First-principles data

According to r2SCAN+rVV10, intermetallic In2Ga in #140 has a shear modulus of 5 GPa and an E-modulus of 15 GPa.
At the r²SCAN level, the rubidium zinc arsenide Rb2Zn5As4 in #63 shows a shear modulus of 32 GPa and an E-modulus of 79 GPa.
According to r2SCAN+U, the barium manganese titanium oxide Ba2MnTiO5 in #46 has a shear modulus of 54 GPa and an E-modulus of 135 GPa.
At the r²SCAN level, the strontium copper zirconium selenide Sr2Cu2ZrSe5 in #12 shows a shear modulus of 27 GPa and an E-modulus of 70 GPa.
According to r²SCAN, the scandium germanide Sc4Ge3 in #220 has a shear modulus of 55 GPa and an E-modulus of 137 GPa.
At the r²SCAN level, the cesium nickel chloride Cs2NiCl5 in #123 shows a shear modulus of 9 GPa and an E-modulus of 22 GPa.
At the r²SCAN level, RhAs2O6 in P42/mnm shows a shear modulus of 97 GPa and an E-modulus of 253 GPa.
According to r²SCAN, Na2Pt4Sb3 in Cmce has a shear modulus of 29 GPa and an E-modulus of 80 GPa.
According to r2SCAN+U, the rubidium gadolinium tungsten oxide RbGdW2O8 in #15 has a shear modulus of 46 GPa and an E-modulus of 121 GPa.
According to r2SCAN+rVV10, LaAsP in #14 has a shear modulus of 43 GPa and an E-modulus of 108 GPa.
According to r²SCAN, kesterite copper magnesium tin selenide has a shear modulus of 23 GPa and an E-modulus of 60 GPa.
According to r²SCAN, Rh4Si3As in #6 has a shear modulus of 98 GPa and an E-modulus of 251 GPa.
At the r2SCAN+U level, CsCr(SO4)2 in #12 shows a shear modulus of 25 GPa and an E-modulus of 61 GPa.
According to r2SCAN+rVV10, MgHgSn2As4 in I-4 has a shear modulus of 25 GPa and an E-modulus of 64 GPa.
According to r2SCAN+U+rVV10, SrMnCl4 in P2/c has a shear modulus of 14 GPa and an E-modulus of 38 GPa.
According to r²SCAN, HgCdO2 in C2/m has a shear modulus of 14 GPa and an E-modulus of 39 GPa.